Computed values

Formula & Space group & System & Functional & Remark & Quadrupole interaction constant eQV_zz/h for zirconium-91 [MHz] & EFG asymmetry parameter η \\
\hline
monoclinic ZrO2 & P21/c & La on Zr's site next to Ti on Zr's site, charge -2, spin 1/2, about C1 symmetry, nucleus: Zr with 7 O at 2.06 to 2.23 Å, 3.27 Å from the atom with the most spin & hybrid DFT (HSE06) & not checked against measurements & -25.9 & 0.08 \\